Calculated properties

formula, symmetry, functional, remark, result, experiment
Pt(001) on HfSiO4(100) (zircon structure), -, r²SCAN+rVV10, -, separation between the metal and substrate slabs 1.80 angstrom, -
InTi3, "Pm-3m, no. 221", r²SCAN, -, net magnetic moment μ 1.2 Bohr magnetons per atom, -
BaF2 (111) on top of Rb2HgO2 (110), -, r²SCAN+rVV10, -, work of separation (WoS) 0.397 J/m^2; shortest interfacial contact distance 2.69 angstrom; interface dipole Δ 0.485 eV, -
Mo2C (101) on top of Y3Ge5 (010), -, r²SCAN+rVV10, -, work of separation (WoS) 3.19 J/m^2; shortest interfacial contact distance 2.47 angstrom; contact potential difference Φ(Mo2C) − Φ(Y3Ge5) 0.0332 eV, -
WAlO4, "C2/m, no. 12", r²SCAN, -, density ρ 7.69 g/cm3; energy relative to the most stable decomposition products -16 meV/atom; E_coh 6.53 eV atom⁻¹, density 7.69 g/cm³ (single crystal)
"In0.375Ga0.625As0.8125P0.1875–In0.4375Al0.5625P heterointerface, strained to GaAs (001)", -, HSE06 + SOC, -, conduction band step from In0.375Ga0.625As0.8125P0.1875 to In0.4375Al0.5625P 0.302 eV; valence band step from In0.4375Al0.5625P to In0.375Ga0.625As0.8125P0.1875 0.836 eV; calculated band gap Eg of In0.375Ga0.625As0.8125P0.1875 1.04 eV; calculated band gap Eg of In0.4375Al0.5625P 2.18 eV, -
"Si0.875Sn0.125–Si heterointerface, strained to Si0.875Ge0.125 (001)", -, HSE06 + SOC, -, conduction band step from Si0.875Sn0.125 to Si -0.0445 eV; valence band step from Si to Si0.875Sn0.125 0.432 eV; calculated band gap Eg of Si0.875Sn0.125 0.660 eV; calculated band gap Eg of Si 1.05 eV, -
"hexagonal GaN (10-10) covered by hexagonal C (0001), coincidence cell 3", -, r²SCAN+rVV10 with HSE06 band edges, this method failed a lab check: a barrier's change between two metals on one substrate, Ec − EF at the interface 1.41 eV; EF − Ev at the interface 1.79 eV, "C on GaN: Schottky barrier for electrons 1.24 eV (graphene contact), Schottky barrier for holes 1.68 eV (film, 6.9e+17 carriers per cm³, p-type; CVD monolayer graphene contact annealed at 550 C; thermionic field emission fit, contact resistance vs temperature)"
BiTeCl on CdPSe3, -, r²SCAN+rVV10, -, binding energy per unit area 10.3 meV/Å^2; separation between the two sheets 3.39 angstrom; interface dipole Δ -0.00124 eV, -
trigonal GeO2 (10-11) on top of Na2HgO2 (001), -, r²SCAN+rVV10, -, work of separation (WoS) 1.09 J/m^2; shortest interfacial contact distance 1.71 angstrom; interface dipole Δ 3.71 eV, -
BiCa, "C2/m, no. 12", r²SCAN, -, volume 32 Å³/atom, -
"Ru5Si3 (010) on top of SnF4 (001), coincidence cell 2", -, r²SCAN+rVV10, this method failed a lab check: work of separation, work of separation (WoS) 0.614 J/m^2, -